Calculated properties

r2SCAN predicts that YGaAl (space group Pnma) has a CIELAB lightness of 78, an a* value of 0.00, a color parameter b* of 0.00 and a C* (CIELAB color) of 0.00.
r2SCAN predicts that NbRhCu (space group I4mm, #107) has a CIELAB lightness of 78, an a* value of -3, a color parameter b* of -3 and a C* (CIELAB color) of 4.
r2SCAN gives Ti$_3$Ir$_2$Cu (space group Cmmm, #65) a CIELAB lightness of 75, an a* value of 5, a color parameter b* of 5 and a C* (CIELAB color) of 7.
r2SCAN predicts that Ta$_2$WZn (space group P4/mmm, #123) has a CIELAB lightness of 79, an a* value of 3, a color parameter b* of 4 and a C* (CIELAB color) of 5.
r2SCAN gives Sr$_3$Pd$_2$Ge$_3$ (space group Cmcm, #63) a CIELAB lightness of 73, an a* value of 1, a color parameter b* of 3 and a C* (CIELAB color) of 3.
r2SCAN gives Zn$_3$GaO$_4$ (space group I$\bar{4}$2m, #121) a CIELAB lightness of 48, an a* value of 60, a color parameter b* of 64 and a C* (CIELAB color) of 88.
r2SCAN gives Ti2SiAs3 (space group P-4m2) a CIELAB lightness of 79, an a* value of -1, a color parameter b* of 0.00 and a C* (CIELAB color) of 1.
r2SCAN gives Ni2Pd (space group Fd-3m) a CIELAB lightness of 84, an a* value of -2, a color parameter b* of -2 and a C* (CIELAB color) of 3.